When La2PdCuZn4 [Amm2] is calculated with PET-MAD-S 1.6 (machine-learned potential), the shear modulus (VRH average) is 21.22 GPa, the E_VRH is 57.91 GPa, the Poisson's ratio (Hill) is 0.365, the longitudinal sound velocity vl (polycrystalline) is 3.626 km s⁻¹, the polycrystalline transverse sound velocity is 1.674 km s⁻¹ and the Debye temperature (elastic) is 208.8 K.
We ran PET-OMAD-S (machine-learned potential) on PNO [I212121] and found that its shear modulus (VRH average) is 54.17 GPa, its E_VRH is 117.4 GPa, its Poisson's ratio (Hill) is 0.083, its longitudinal sound velocity vl (polycrystalline) is 6.688 km s⁻¹, its polycrystalline transverse sound velocity is 4.509 km s⁻¹ and its Debye temperature (elastic) is 628.6 K.
When Ga5P3AsSb [R3m] is calculated with MACE-MPA-0 (machine-learned potential), the shear modulus (VRH average) is 34.81 GPa, the E_VRH is 89.29 GPa, the C11 is 114.7 GPa, the C12 is 42.20 GPa, the C13 is 41.58 GPa and the C33 is 137.3 GPa.
When LiZrRhSn [F-43m] is calculated with PET-MAD-S 1.6 (machine-learned potential), the shear modulus (VRH average) is 50.30 GPa, the E_VRH is 132.3 GPa, the C11 is 160.3 GPa, the C12 is 98.63 GPa, the C44 is 69.80 GPa and the Poisson's ratio (Hill) is 0.315.